formula, symmetry, functional, shear modulus μ [GPa], modulus of elasticity [GPa]
monoclinic InSbSe, Pm, r2SCAN meta-GGA, 9, 22